When monoclinic Pb6STe5 [C2/m, monoclinic] (-1% biaxial strain parallel to (010)) is calculated with DFT (r2SCAN), the energy relative to the unstrained structure is 1.851 meV atom⁻¹ and the mean biaxial stress (tension positive) is -0.888 GPa.

We ran PET-OMat-S (machine-learned potential) on pyrite-type platinum pernitride (uniaxially strained by +0.5% along [001]) and found that its energy relative to the unstrained structure is 0.432 meV atom⁻¹ and its σ (uniaxial, tension positive) is 3.081 GPa.

We ran DFT (r2SCAN) on rhombohedral BGa3InP5 [R3m, rhombohedral] (-1.5% biaxial strain parallel to (11-20)) and found that its energy relative to the unstrained structure is 5.562 meV atom⁻¹ and its mean biaxial stress (tension positive) is -3.027 GPa.

We ran MACE-MPA-0 (machine-learned potential) on hexagonal Al3BCo6Y2 [P-6m2, hexagonal] (uniaxially strained by -3% along [0001]) and found that its energy relative to the unstrained structure is 6.213 meV atom⁻¹ and its σ (uniaxial, tension positive) is -4.706 GPa.